Simulation summary

An Al–Si defect pair (AlHf–SiHf) in HfO2 (Pca21) (charge -1, C1 symmetry, local vibrational mode: the 2nd highest of 3, mainly a stretch of O-Si) was studied in HSE06 at r2SCAN's lattice (remark: its lab check passed, but had no case like this), where its harmonic frequency ω equals 899 cm^-1.

Within ωB97M-V/SMD//B3LYP-D4, the Si-Si bond oxidation of SiH(OSiH3)(SiH3)-SiH3 (cluster model of silicon's native oxide) by H2O2 with HCl in aqueous solution (3 extra waters included explicitly, relative to the preassociated etchant at 1 M, single-step oxidation path) (remark: this method missed its lab check) is found to have an electronic energy of the reactant complex relative to the isolated reactants of -26.9 kJ mol⁻¹, an electronic energy of the transition state relative to the separated reactants (2 Si-O bonds form, Si-Si breaks, O-O breaks and 2 H transfers) of 62.7 kJ/mol and an electronic energy of the post-reaction complex with respect to the separated reactants of -564.6 kJ mol⁻¹.

Within rev-vdW-DF2, the reaction Si3H8* → SiH3SiH2SiH2* + H* on Si-terminated MnP-type RhSi(011) (axes b < a < c) precovered with 10.1 F per nm² (periodic surface cell of 1.58 square nanometres) (remark: this method missed its lab check on clean surfaces' barriers; the layer has a lower arrangement that the search missed; the surface itself rearranges; counts from the reactant's rearranged layer; may include a further rebuilding of the surface; a lower path, on which other bonds change too, may exist; the barrier may be too low, as DFT didn't follow the whole path; the clean surface was searched harder than the layer; DFT didn't follow the whole path; it binds differently on the clean surface) is found to have a change in transition-state energy from the clean surface, with both energies relative to the gas of 0.31 eV.

Within PBE0-D3(BJ)/SMD//B3LYP-D4, Zn–Se bond cleavage in Zn(OH)(H2O)2-SeH (a cluster model of ZnSe) by OH⁻ in aqueous solution (hydrolysis in 1 M etchant with 3 extra explicit solvent waters) (remark: this method missed its lab check; the metal has fewer neighbors than in many solids, so may react far more easily than its film; the metal may hold too few waters; ωB97M-V's barriers on metals are below measured ones) is found to have a Gibbs free energy barrier at 25 °C (largest rise from the reactants or any preceding minimum) of 46.8 kJ mol⁻¹ and a per-bond log10 TST rate (rate in s⁻¹) for 1 M etchant at T = 25 °C of 4.6.

Within PBE0-D3(BJ)/SMD//B3LYP-D4, Si–O bond cleavage in Si(OSiH3)2(OH)-OH (SiO2 cluster model) by two HF molecules in aqueous solution (reactants plus 3 explicit H2O, preformed etchant complex conc. 1 M, associative mechanism) (remark: this method missed its lab check; in ωB97M-V/SMD it lies below a neighboring minimum, so is no barrier from that side) is found to have a G(TS2) − G(separated reactants) for H transfer at 25 °C of 49.4 kJ mol⁻¹.

Within HSE06 on r2SCAN+rVV10 geometries, a stack of two WSSe monolayers with opposing dipoles (S-W-Se/Se-W-S) in the AbA BcB arrangement (anion sites in capitals, lowest plane first, at a biaxial strain of -2%) (remark: not checked against measurements) is found to have a K-point valence band edge referenced to the upper vacuum level of -6.129 eV, a layer-resolved VBM weight (layer 1, numbered bottom to top) of 1 %, a layer-resolved VBM weight (layer 2, numbered bottom to top) of 99 %, an E_CBM(0.53 Γ→K) − E_vac (top side) of -4.078 eV, a layer-resolved CBM weight (layer 1, numbered bottom to top) of 55 % and a layer-resolved CBM weight (layer 2, numbered bottom to top) of 45 %.

Within r2SCAN+rVV10, AlN(0001), with OH on three in four of the top Al atoms and H2O on the rest, after adsorbing 1.0 HF per nm² (1.00 nm² cell) (remark: a rebuilt layer, which a real surface needn't reach; the polar slab has an unscreened field; the starting surface has a lower form) is found to have an E_HOMO of the slab's top half (vs. vacuum level) of -7.18 eV and a lowest unoccupied state in the upper half of the slab, referenced to the vacuum level of -2.34 eV.

Within HISS, interstitial fluorine in amorphous indium gallium zinc oxide (In:Ga:Zn = 2:2:1) (remark: a learned potential made the glass; not checked against measurements; a lower hop is often missed; one hop doesn't show how mobile it is) is found to have a σ over sites of the minimum single-hop migration barrier, F at q = -1 of 0.52 eV.